Relaxed structures from a DFT study of a regular Si atom (as a self-trapping site) near the interface of SiO2 on Si(110)

They can include metastable forms and reference structures, such as a clean host or a free molecule. Learned potentials proposed many of the starting structures, and made any amorphous part.

A periodic cell (H6O73Si152, charge -1, net moment 1 μB), relaxed in r2SCAN:
231
Lattice="10.8886 0 0 0 11.5491 0 -0.1241 0.8352 31.0585" pbc="T T T"
Si 1.514 4.077 0.542
Si 1.491 0.295 0.62
Si 7.914 2.134 0.631
Si 7.947 6.056 0.648
Si 2.856 6.025 0.688
Si 1.425 7.876 0.679
Si 2.713 9.845 0.714
Si 6.616 0.183 0.834
Si 2.897 2.177 0.773
Si 8.061 9.902 0.814
Si 6.658 4.107 0.852
Si 6.677 8.012 0.866
Si 9.489 2.172 2.435
Si 0.017 4.087 2.438
Si 0 0.27 2.495
Si 9.507 6.012 2.454
Si 10.87 7.929 2.556
Si 9.529 9.881 2.627
Si 4.058 6.014 2.704
Si 3.981 9.857 2.7
Si 5.335 0.221 2.766
Si 4.04 2.179 2.793
Si 5.387 4.091 2.787
Si 5.371 7.966 2.782
Si 1.283 0.255 4.507
Si 8.173 2.169 4.453
Si 1.277 4.1 4.475
Si 8.176 6.015 4.462
Si 1.287 7.937 4.533
Si 6.807 0.245 4.578
Si 2.625 2.178 4.623
Si 6.825 4.095 4.6
Si 2.642 6.016 4.563
Si 6.818 7.945 4.603
Si 2.623 9.87 4.586
Si 8.169 9.873 4.562
Si 9.493 2.177 6.417
Si 10.842 4.104 6.427
Si 9.49 6.031 6.427
Si 5.418 0.257 6.483
Si 10.847 0.253 6.457
Si 4.052 2.188 6.494
Si 5.426 4.105 6.494
Si 4.053 6.028 6.461
Si 10.848 7.946 6.475
Si 5.418 7.951 6.498
Si 4.05 9.882 6.472
Si 9.501 9.878 6.492
Si 1.337 4.118 8.349
Si 1.345 0.266 8.372
Si 6.774 0.267 8.4
Si 2.698 2.192 8.408
Si 8.133 2.189 8.353
Si 6.777 4.117 8.407
Si 2.703 6.036 8.388
Si 8.129 6.042 8.361
Si 1.346 7.964 8.385
Si 6.771 7.968 8.42
Si 2.705 9.888 8.407
Si 8.132 9.888 8.405
Si 4.063 2.203 10.323
Si 9.513 2.2 10.266
Si -0.024 4.128 10.275
Si 5.422 4.125 10.328
Si 4.068 6.054 10.308
Si 9.51 6.059 10.271
Si -0.01 7.975 10.315
Si 4.066 9.9 10.335
Si 9.519 9.899 10.305
Si -0.015 11.823 10.3
Si 5.421 11.824 10.324
Si 5.425 7.976 10.351
Si 2.692 2.212 12.232
Si 8.155 2.207 12.193
Si 1.343 4.148 12.197
Si 6.801 4.141 12.231
Si 2.711 6.065 12.226
Si 8.158 6.067 12.201
Si 1.349 7.991 12.248
Si 8.171 9.908 12.232
Si 1.344 11.831 12.23
Si 6.802 11.827 12.227
Si 6.799 8 12.269
Si 2.711 9.911 12.267
Si 4.089 2.208 14.122
Si 9.54 2.215 14.091
Si -0.009 4.146 14.121
Si 5.43 4.137 14.148
Si 4.103 6.093 14.127
Si 9.519 6.083 14.115
Si 5.437 11.845 14.145
Si -0.004 7.998 14.186
Si 5.435 8.018 14.206
Si 4.057 9.929 14.216
Si 9.518 9.915 14.166
Si -0.004 11.837 14.163
Si 1.479 4.133 15.95
Si 8.23 2.225 16.024
Si 2.736 6.092 16.024
Si 8.095 6.079 15.985
Si 2.791 2.19 16.065
Si 6.807 4.122 16.051
Si 1.322 7.995 16.15
Si 8.1 9.933 16.052
Si 1.343 11.875 16.103
Si 6.802 11.88 16.056
Si 6.727 8.016 16.188
Si 2.692 9.925 16.171
Si 0.192 4.214 17.848
Si 9.52 5.962 17.806
Si 9.652 2.353 17.923
Si 4.14 2.208 18.009
Si 5.476 4.135 18.004
Si 4.047 6.006 17.961
Si 10.702 7.985 17.999
Si 9.437 9.985 17.954
Si -0.03 11.845 18.039
Si 5.475 11.819 18
Si 5.302 7.96 18.15
Si 4.008 9.998 18.157
O 8.611 2.784 19.139
O 8.618 5.539 19.137
H 3.238 2.22 19.202
O 1.014 4.356 19.292
O 3.118 5.959 19.324
O 6.442 11.726 19.338
O 6.388 4.162 19.393
O 8.549 10.102 19.352
O 0.875 11.635 19.407
O 3.145 10.304 19.55
O 6.102 7.679 19.591
Si 7.973 4.164 19.707
Si 1.918 5.349 20.204
Si 0.295 7.939 20.282
Si 7.444 10.855 20.252
Si 1.779 10.678 20.352
O 1.052 6.583 20.789
O 1.068 9.286 20.759
H 9.859 7.954 20.935
Si 6.117 8.193 21.115
O 6.673 9.713 21.106
O 8.294 4.143 21.27
O 8.103 11.89 21.308
O 2.506 4.524 21.456
O 1.968 11.469 21.742
O 4.634 8.23 21.787
O 6.984 7.21 22.094
O 3.107 2.11 22.377
O 4.959 3.99 22.361
Si 3.362 3.7 22.518
Si 8.738 4.606 22.728
Si 7.709 0.836 22.794
O 6.614 2.016 22.79
O 9.195 6.167 22.812
Si 2.094 0.985 22.945
O 9.979 3.725 23.244
Si 8.102 7.274 23.282
O 0.719 1.694 23.429
Si 6.09 3.418 23.385
Si 4.448 8.341 23.392
O 8.42 8.867 23.455
O 9.039 1.283 23.569
O 7.379 4.376 23.606
O 7.025 11.17 23.58
O 3.204 9.28 23.769
Si 10.22 2.296 23.969
O 4.121 6.863 23.997
O 5.82 8.929 24.04
O 2.938 4.064 24.051
Si 7.231 9.714 24.202
O 2.693 11.781 24.255
H 0.369 9.218 24.614
O 0.785 10.082 24.612
O 5.343 3.273 24.828
O 7.82 6.847 24.843
Si 2.385 10.269 24.758
Si 3.893 3.796 25.342
Si 3.604 6.694 25.529
O 10.134 2.537 25.577
O 1.998 6.951 25.622
O 7.597 9.919 25.764
O 10.282 7.151 25.916
O 9.066 4.876 26.129
O 3.999 5.23 26.098
Si 8.801 6.472 26.081
O 3.25 2.676 26.296
O 2.857 10.019 26.293
H 6.687 12.252 26.297
O 4.361 7.842 26.364
Si 9.459 3.432 26.747
Si 0.805 7.018 26.711
Si 6.771 10.88 26.794
O 5.303 10.27 26.965
Si 4.064 9.269 27.07
O 8.123 2.784 27.405
O 8.124 7.029 27.433
O 1.362 1.287 27.571
Si 2.641 2.258 27.724
O 0.883 5.729 27.653
O 1.019 8.28 27.68
O 10.468 3.572 28.008
O 7.476 10.846 28.247
O 9.858 12.002 28.353
O 2.172 3.605 28.497
O 9.688 9.401 28.495
O 3.735 1.456 28.61
Si 0.794 4.445 28.61
O 3.846 8.883 28.628
O 7.359 4.934 28.695
O 5.915 2.815 28.847
Si 7.437 3.335 28.772
Si 7.398 6.532 28.786
Si 0.537 12.1 28.75
O 5.888 7.121 28.856
Si 0.362 9.156 28.853
O 1.114 10.592 28.911
Si 8.932 10.778 28.896
Si 4.743 7.973 29.635
Si 4.794 2.027 29.693
O 8.288 2.894 30.09
O 8.275 6.959 30.09
O 0.671 1.309 30.175
O 0.558 4.858 30.152
O 0.477 8.48 30.311
O 3.742 6.975 30.426
O 5.518 0.859 30.541
O 8.854 10.85 30.501
O 5.505 8.971 30.646
H 3.526 10.679 30.626
O 3.99 3.002 30.7
H 5.578 5.003 30.775
